Simulation summary

| formula | space group | theory | result |
|---|---|---|---|
| TlAuS | Cmcm | vdW-DF-cx | mean atomic volume 25.7 Å³ per atom |
| NaTa(BO3)2 | R-3c | HSE06, on the structure from r2SCAN | high-frequency dielectric constant (HSE06) 3.09 |
| orthorhombic BaPd5P3 | Cmcm, No. 63 | PBEsol, quasi-harmonic to first order | mean linear thermal expansivity at 300 K calculated with the PBEsol functional 13.3 ppm/K; mean linear CTE (300–1000 K, PBEsol) 14.0 ppm/K; average Grüneisen parameter at 300 K (PBEsol) 2.26; PBEsol thermal pressure coefficient at 300 K 5.20 MPa/K |
| cubic Hf3NbC4 | Pm-3m, No. 221 | r²SCAN | total magnetic moment per atom 0.00 μB/atom |